cubic Cu in No. 225, cleavage along a (100) plane doped with Y at Cu sites, yttrium sheet concentration 3.92/nm², equivalent to 1 in every 4 primitive planar cells, neutral supercell, split at an interlayer distance of 1.79 Å | r²SCAN+rVV10 on r²SCAN geometries (remark: not checked against measurements) | change in unrelaxed cleavage energy per Y atom with respect to the pristine crystal: -0.82 eV | maximum traction under rigid separation (estimated at the r2SCAN peak-traction opening): 20.8 GPa | relative change in peak traction compared with the pure crystal, estimated at the r2SCAN peak opening: -17.7 %